Computed values

According to DFT-r2SCAN, zinc-blende ZnS (biaxially strained by -0.8% in the (110) plane) has a total energy per atom referenced to zero strain of 1.167 meV per atom and an average in-plane normal stress (+ tensile, − compressive) of -1.202 GPa.
At the SevenNet-0+D3(BJ) (machine-learned potential) level, Bi3GaAl2Rb3H3 [R3, no. 146] (under uniaxial strain of +3% in the [1-100] direction) shows a total energy per atom referenced to zero strain of 1.828 meV per atom and an applied uniaxial stress (σ > 0 for tension) of 0.707 GPa.
At the DFT-r2SCAN level, HfCu2BaS4 [I222, no. 23] (uniaxial strain ∥ [100]: +2.4%, transverse dimensions constant) shows a total energy per atom referenced to zero strain of 3.551 meV per atom and an applied uniaxial stress (σ > 0 for tension) of 1.940 GPa.
At the PET-OMat-S (machine-learned potential) level, MgO2 [Pa-3] (-3% biaxial strain in the (001) plane, other dimensions held) shows a total energy per atom referenced to zero strain of 16.50 meV per atom and an average in-plane normal stress (+ tensile, − compressive) of -10.05 GPa.
At the r2SCAN+D3(BJ) level, NiO2 [P6_3mc, no. 186] (+1.5% equibiaxial strain in (0001), other strain components zero) shows a total energy per atom referenced to zero strain of 6.387 meV per atom and an average in-plane normal stress (+ tensile, − compressive) of 6.791 GPa.
At the DFT-r2SCAN level, Ga5PAs3Sb [R3m, no. 160] (under uniaxial strain of +2.25% in the [11-20] direction) shows a total energy per atom referenced to zero strain of 4.072 meV per atom and an applied uniaxial stress (σ > 0 for tension) of 2.426 GPa.
According to SevenNet-0+D3(BJ) (machine-learned potential), Hg3BeS2Se2 [Fmm2, no. 42] (biaxially strained by -2% in the (001) plane) has a total energy per atom referenced to zero strain of 3.111 meV per atom and an average in-plane normal stress (+ tensile, − compressive) of -1.072 GPa.
According to DFT-r2SCAN, K2Cd2OSe2 [C2/m] (+3% biaxial strain in the (010) plane) has a total energy per atom referenced to zero strain of 7.655 meV per atom and an average in-plane normal stress (+ tensile, − compressive) of 1.558 GPa.
At the TM level, ZB InP (biaxially strained by -2.25% in the (110) plane) shows a total energy per atom referenced to zero strain of 10.63 meV per atom and an average in-plane normal stress (+ tensile, − compressive) of -2.849 GPa.
According to BLYP, CdAg2GeSe2Te2 [C2, no. 5] (under uniaxial strain of -1% in the [010] direction) has a total energy per atom referenced to zero strain of 0.241 meV per atom and an applied uniaxial stress (σ > 0 for tension) of -0.235 GPa.
According to DFT (LDA), rock-salt PbSe (under uniaxial strain of -3.6% in the [111] direction) has a total energy per atom referenced to zero strain of 5.499 meV per atom and an applied uniaxial stress (σ > 0 for tension) of -1.674 GPa.
According to DFT-PBEsol, MgO [P3m1, no. 156] (sheared by +2.4% between the [1-100] and [11-20] axes) has a total energy per atom referenced to zero strain of 0.929 meV per atom and a tangential stress of 1.039 GPa.
At the DFT (LDA) level, NaBrF2 [P63/mmc] (-0.5% uniaxial strain along [0001]) shows a total energy per atom referenced to zero strain of 0.075 meV per atom and an applied uniaxial stress (σ > 0 for tension) of -0.273 GPa.
At the r2SCAN+D3(BJ) level, Br2ICl [C2/m] (+3% biaxial strain in the (001) plane) (remark: doubtful: it relaxed to a cell whose proportions differ from the given one's by over 8%) shows a total energy per atom referenced to zero strain of 2.683 meV per atom and an average in-plane normal stress (+ tensile, − compressive) of 0.418 GPa.
According to DFT-PBEsol, GaAlN2 [P4/nmm] (+1.6% biaxial strain in the (001) plane, other dimensions held) has a total energy per atom referenced to zero strain of 7.115 meV per atom and an average in-plane normal stress (+ tensile, − compressive) of 8.346 GPa.
At the PET-OMat-S+D3(BJ) (machine-learned potential) level, hexagonal Al4SiC4 (under uniaxial strain of +2% in the [1-100] direction) shows a total energy per atom referenced to zero strain of 4.223 meV per atom and an applied uniaxial stress (σ > 0 for tension) of 6.074 GPa.
According to PET-OMat-S (machine-learned potential), AlInScN3 [P3m1, no. 156] (biaxially strained by +2% in the (0001) plane) has a total energy per atom referenced to zero strain of 12.12 meV per atom and an average in-plane normal stress (+ tensile, − compressive) of 8.538 GPa.
According to PET-OMAD-S (machine-learned potential), rhombohedral GeTe (sheared by +3.6% between the [11-20] and [1-100] axes) has a total energy per atom referenced to zero strain of 3.528 meV per atom and a tangential stress of 1.197 GPa.
At the DFT-r2SCAN level, HgCdS2 [C2, no. 5] (+2.4% equibiaxial strain in (010), other strain components zero) shows a total energy per atom referenced to zero strain of 7.089 meV per atom and an average in-plane normal stress (+ tensile, − compressive) of 1.925 GPa.
At the DFT-PBEsol level, BaGeAs2O8 [C2/m, no. 12] (biaxially strained by -3% in the (001) plane) shows a total energy per atom referenced to zero strain of 14.59 meV per atom and an average in-plane normal stress (+ tensile, − compressive) of -5.796 GPa.
According to SevenNet-0 (machine-learned potential), BiCdCs [P4/nmm, no. 129] (sheared by +3.6% between the [100] and [001] axes) has a total energy per atom referenced to zero strain of 0.653 meV per atom and a tangential stress of 0.173 GPa.
At the DFT-PBEsol level, In2Ga3P2As3 [Imm2] (+2% biaxial strain in the (001) plane) shows a total energy per atom referenced to zero strain of 5.749 meV per atom and an average in-plane normal stress (+ tensile, − compressive) of 1.898 GPa.
At the TM level, CdLiNaO2 [P3m1, no. 156] (biaxially strained by -1.5% in the (11-20) plane) shows a total energy per atom referenced to zero strain of 2.708 meV per atom and an average in-plane normal stress (+ tensile, − compressive) of -2.265 GPa.
At the DFT-r2SCAN level, Al3GaP2As2 [Amm2] (+0.8% uniaxial strain along [100]) shows a total energy per atom referenced to zero strain of 0.551 meV per atom and an applied uniaxial stress (σ > 0 for tension) of 1.018 GPa.
According to GFN1-xTB (tight binding), Ga3In2As4Sb [R3m, no. 160] (+2% equibiaxial strain in (0001), other strain components zero) has a total energy per atom referenced to zero strain of 7.311 meV per atom and an average in-plane normal stress (+ tensile, − compressive) of 2.144 GPa.
According to r2SCAN+rVV10+SOC, ThK2Br6 [P-31m, no. 162] (under uniaxial strain of -1% in the [11-20] direction) has a total energy per atom referenced to zero strain of 0.154 meV per atom and an applied uniaxial stress (σ > 0 for tension) of -0.123 GPa.
At the SevenNet-l3i5 (machine-learned potential) level, Al4Ga3InLa2 [Amm2, no. 38] (under uniaxial strain of +1.6% in the [001] direction) shows a total energy per atom referenced to zero strain of 0.885 meV per atom and an applied uniaxial stress (σ > 0 for tension) of 0.821 GPa.
According to SevenNet-l3i5 (machine-learned potential), SnGeSiO6 [P312, no. 149] (biaxially strained by -3% in the (0001) plane) has a total energy per atom referenced to zero strain of 25.24 meV per atom and an average in-plane normal stress (+ tensile, − compressive) of -14.11 GPa.
At the DFT-r2SCAN level, GaAgCl3Br [P1, no. 1] (under uniaxial strain of +2% in the [100] direction) shows a total energy per atom referenced to zero strain of 0.165 meV per atom and an applied uniaxial stress (σ > 0 for tension) of 0.085 GPa.
At the SevenNet-0 (machine-learned potential) level, AuCuBa2O4 [P4/mmm, no. 123] (-3% equibiaxial strain in (100), other strain components zero) shows a total energy per atom referenced to zero strain of 17.07 meV per atom and an average in-plane normal stress (+ tensile, − compressive) of -5.410 GPa.
According to DFT-PBEsol, GeSi2 [Imma, no. 74] (under uniaxial strain of +0.5% in the [010] direction) has a total energy per atom referenced to zero strain of 0.226 meV per atom and an applied uniaxial stress (σ > 0 for tension) of 0.737 GPa.
According to PET-OMAD-S+D3(BJ) (machine-learned potential), wurtzite GaAs [P6_3mc, no. 186] (+3% equibiaxial strain in (11-20), other strain components zero) has a total energy per atom referenced to zero strain of 19.59 meV per atom and an average in-plane normal stress (+ tensile, − compressive) of 4.441 GPa.